DFT results

Ti$_2$Co (I4/mmm, #139)
functional: HSE
enthalpy of formation: -0.3 eV/atom